Simulation summary

NbSnPtSe2S4, free-standing 2D crystal by optB88-vdW → mixing energy relative to isostructural NbSnPtS6 and NbSnPtSe6 sheets 11.43 meV per atom